Within PBE, Rb2S3 in Cmc21 (+1% biaxial strain in the (100) plane, other dimensions held) is found to have a hole mass (harmonic mean over directions) of 3.526 m_e, an energy relative to the unstrained cell of 0.519 meV/atom and a mean in-plane stress, positive in tension of 0.263 GPa.

Within ADP (force field), hexagonal close-packed Nb (remark: doubtful: it relaxed to a cell whose proportions differ from the given one's by over 8%) is found to have a lowest optical phonon at the zone centre (negative if imaginary) of 16.62 cm⁻¹.

Within PBE, LiPd2Cu in Fm-3m (on the lattice of LiPd2Ge) (remark: doubtful: differences from other cells or methods may come from unequal k-meshes, smearings or other settings) is found to have a lowest optical phonon at the zone centre (negative if imaginary) of 125.5 cm⁻¹.

Cs3ZnCl5 in I4/mcm (+3% uniaxial strain along [110]) was studied in PBEsol, where its energy relative to the unstrained cell equals 1.318 meV/atom and its uniaxial stress, positive in tension equals 0.481 GPa.

Rh2O3(II)-type Ga₂O₃ was studied in PBE, where its electron effective mass equals 0.21 m_e. Experimentally, Ga2O3 (β, C2/m) has an electron mass of 0.28 m_e (single crystal, approximate).

K3PBr6 in Fm-3m (at 1 GPa) was studied in PBE, where its lattice constant a equals 11.15 Å, its density equals 3.004 g/cm³, its mean distance to the nearest neighbour equals 2.881 Å and its mean distance from the K site to its first shell of neighbours equals 3.765 Å.

Within PBE, κ-Hf₉W₄Fe is found to have a magnetic moment of 0.0 μB/atom.

Within r2SCAN+rVV10, MgZnHf₂O₆ in R3 is found to have a volume of 11 Å³/atom.

Mn₂As in P4/nmm (NM calculation) was studied in PBEsol, where its density of states within about 0.2 eV of the Fermi level equals 1.113 states/eV per atom and its energy relative to the ferromagnetic start equals 69.42 meV per Mn atom.

Within PBE, trigonal Se in P3₁21 (at 1 GPa) is found to have an enthalpy relative to the C2/m structure of -128.9 meV/atom.

rutile WO₂ in P4₂/mnm was studied in TPSS (remark: doubtful), where its density of states within about 0.2 eV of the Fermi level equals 0.249 states/eV per atom.

Cs2SnBr2I4 in Imm2 was studied in PBE, where its lattice constant a equals 8.416 Å, its lattice constant b equals 11.80 Å, its lattice constant c equals 8.343 Å, its density equals 4.216 g/cm³, its mean distance to the nearest neighbour equals 3.101 Å and its shortest distance from Cs to its first shell of neighbours equals 4.140 Å.

PbCd₂SeTe₂ in Imm2 (at 6 GPa) was studied in LDA, where its volume equals 31 Å³/atom.

ordered Cd₀.₅Zn₀.₅S in R3m (under uniaxial strain of -1.6% in the [0001] direction) was studied in PBEsol, where its electron effective mass equals 0.14 m_e.

Within PET-OMAD-S (machine-learned potential), Cd₂HgS₂Se in P3m1 is found to have a volume of 26 Å³/atom.

InGaO₃ in Cm (under uniaxial strain of -1% in the [010] direction) was studied in r²SCAN, where its computed band gap equals 1.8 eV. When unstrained InGaO3 (β-Ga2O3 type, C2/m) is measured, the band gap is 3.3 eV (approximate).